- bare Pt(111), S atom (bonded to H and C, and to Pt of the surface) of intact adsorbed EtSH, coverage 0.94 per nm²: r2SCAN ΔSCF on r2SCAN+rVV10 geometries (remark: not checked against measurements) core-level S 2p3/2 binding-energy shift (relative to S bonded to H and C in gaseous EtSH, after adding the adsorbate-free surface's work function) 0.10 eV, initial-state part of the S 2p3/2 shift (relative to S bonded to H and C in gaseous EtSH, after adding the adsorbate-free surface's work function) 3.28 eV, final-state (screening) part of the S 2p3/2 shift (relative to S bonded to H and C in gaseous EtSH, after adding the adsorbate-free surface's work function) -3.18 eV